First-principles data

We ran scalar-relativistic LDA on an isolated pair of neutral B and Sb atoms (lowest electronic state found, head-on collision, by centre-of-mass energy) (remark: not checked against measurements) and found that its distance of closest approach (at 1 eV) is 1.512 Å, its distance of closest approach (at 3 eV) is 1.446 Å, its distance of closest approach (at 10 eV) is 1.300 Å, its distance of closest approach (at 30 eV) is 1.092 Å, its distance of closest approach (at 100 eV) is 0.828 Å and its distance of closest approach (at 300 eV) is 0.613 Å.